zinc-blende ZnTe, V_Te, q = +2 by PBEsol (remark: a lower structure may have been missed; this charge state may not be the stable one) → distance from the vacancy site to its 4 nearest Zn neighbors 3.25 Å